First-principles data

| compound | symmetry | functional | onset of direct absorption at 1 per μm [eV] | computed onset above band gap [eV] | onset of direct absorption at 10 per μm [eV] | direct absorption at 589 nm [per μm] | efficiency of an ideal solar cell 0.5 μm thick by direct absorption [%] |
|---|---|---|---|---|---|---|---|
| Rb3Ge2TaO8 | P-3m1 | r²SCAN shifted to the HSE06 gap | 5.43 | 0.51 | 6.00 | 0.00 | 0.0 |
| Gd$_{2}$MgCoO$_{6}$ | R-3 | r²SCAN+U shifted to the HSE06 gap | 2.83 | 0.08 | 3.13 | 0.00 | 6.7 |
| double perovskite NiMnSc$_{2}$O$_{6}$ | - | r²SCAN+U shifted to the HSE06 gap | 3.38 | 0.25 | 3.42 | 0.00 | 1.7 |
| CoFeO(PO$_{4}$) | Pnma | r²SCAN+U shifted to the HSE06 gap | 3.31 | 0.12 | 3.47 | 0.00 | 2.3 |
| Rb2PtBrCl3 | Amm2 | r²SCAN+rVV10 shifted to the HSE06 gap | 4.98 | 1.73 | 5.15 | 0.00 | 0.1 |
| C$_{10}$H$_{8}$N$_{14}$O$_{10}$ | P-1 | r²SCAN+rVV10 shifted to the HSE06 gap | 3.38 | 0.02 | 3.52 | 0.00 | 1.8 |
| RbGa$_{3}$Cl$_{8}$ | C2/m | r²SCAN+rVV10 shifted to the HSE06 gap | 5.19 | 0.11 | 5.23 | 0.00 | 0.0 |
| CsAgYCl$_{5}$ | C2/c | r²SCAN+rVV10 shifted to the HSE06 gap | 5.09 | 0.29 | 5.63 | 0.00 | 0.0 |
| Rb$_{4}$Mg$_{3}$F$_{10}$ | I4/mmm | r²SCAN shifted to the HSE06 gap | 9.05 | 0.15 | 10.26 | 0.00 | 0.0 |
| Sr2PN3 | Cmce | r²SCAN shifted to the HSE06 gap | 3.72 | 0.33 | 4.16 | 0.00 | 0.5 |
| Cs$_{2}$RbMg$_{2}$Br$_{7}$ | I4/mmm | r²SCAN+rVV10 shifted to the HSE06 gap | 4.84 | 0.34 | 6.18 | 0.00 | 0.0 |
| Li3PaS4 | P2/c | r²SCAN shifted to the HSE06 gap | 2.83 | 0.05 | 3.00 | 0.00 | 6.4 |
| LiGeNbO$_{5}$ | Pnma | r²SCAN shifted to the HSE06 gap | 5.52 | 0.26 | 5.81 | 0.00 | 0.0 |
| CuCm$_{2}$(SO$_{4}$)$_{2}$(TeO$_{3}$)$_{2}$ | P-1 | r²SCAN shifted to the HSE06 gap | 4.59 | 0.23 | 6.54 | 0.00 | 0.0 |
| K$_{2}$NaInBr$_{6}$ | P2$_{1}$/c | r²SCAN+rVV10 shifted to the HSE06 gap | 3.92 | 0.10 | 4.23 | 0.00 | 0.1 |
| MgV$_{3}$I$_{8}$ | C2/m | r²SCAN+U+rVV10 shifted to the HSE06 gap | 3.88 | 0.19 | 4.79 | 0.00 | 0.1 |
| potassium dithionate | P321 | r²SCAN shifted to the HSE06 gap | 7.04 | 0.03 | 7.13 | 0.00 | 0.0 |
| monobasic calcium phosphate | P-1 | r²SCAN shifted to the HSE06 gap | 7.96 | 0.93 | 8.85 | 0.00 | 0.0 |
| Rb$_{2}$MgMnCl$_{6}$ | R-3m | r²SCAN+U+rVV10 shifted to the HSE06 gap | 6.07 | 0.77 | 6.61 | 0.00 | 0.0 |
| ethylenediammonium tetrachlorocadmate | P2$_{1}$/c | r²SCAN+rVV10 shifted to the HSE06 gap | 5.36 | 0.62 | 5.68 | 0.00 | 0.0 |
| Ga$_{2}$HfBr$_{4}$Cl$_{2}$ | C2/m | r²SCAN+rVV10 shifted to the HSE06 gap | 3.86 | 0.32 | 4.04 | 0.00 | 0.2 |
| K$_{3}$OsH$_{7}$ | Fmm2 | r²SCAN shifted to the HSE06 gap | 4.50 | 0.47 | 5.45 | 0.00 | 0.0 |
| K$_{3}$YU$_{2}$O$_{9}$ | P-3m1 | r²SCAN shifted to the HSE06 gap + spin-orbit coupling | 3.62 | 0.18 | 4.51 | 0.00 | 0.8 |
| CsNaZnBr$_{4}$ | P2$_{1}$/m | r²SCAN+rVV10 shifted to the HSE06 gap | 5.02 | 0.08 | 5.81 | 0.00 | 0.0 |